Within PBEsol on HSE06 geometries, interstitial O in monoclinic Ga2O3 (defect charge +1, electron spin 1/2, point symmetry ~C1) is found to have a combined contribution of all gallium atoms to the net spin magnetisation of 0.00 electrons and a combined contribution of all oxygen atoms to the net spin magnetisation of 1.00 electrons.

Within PBEsol on HSE06 geometries, Na on Ga's site in wurtzite GaN (P63mc) (charge 0, spin 1, about Cs symmetry) is found to have a combined contribution of all gallium atoms to the net spin magnetisation of 0.00 electrons, a combined contribution of all nitrogen atoms to the net spin magnetisation of 1.96 electrons and a combined contribution of all sodium atoms to the net spin magnetisation of 0.04 electrons.

Within PBEsol on HSE06 geometries, a complex of an In vacancy defect and the H interstitial in monoclinic InGaZnO4 (P2/m) (row-ordered Ga/Zn, charge state -1, S = 1/2, at the In site coordinated by 6 O (average distance 2.19 Å), approximately Cs symmetry) is found to have a combined contribution of all gallium atoms to the net spin magnetisation of 0.00 electrons, a combined contribution of all hydrogen atoms to the net spin magnetisation of 0.00 electrons, a combined contribution of all indium atoms to the net spin magnetisation of -0.01 electrons, a combined contribution of all oxygen atoms to the net spin magnetisation of 0.94 electrons and a combined contribution of all zinc atoms to the net spin magnetisation of 0.07 electrons.

Within HSE, the H interstitial in zinc-blende GaP (spin-1/2 defect with charge 0 in a roughly C_3v configuration) (remark: this charge is never the stable one) is found to have a combined contribution of all gallium atoms to the net spin magnetisation of 0.47 electrons, a combined contribution of all hydrogen atoms to the net spin magnetisation of 0.20 electrons and a combined contribution of all phosphorus atoms to the net spin magnetisation of 0.33 electrons.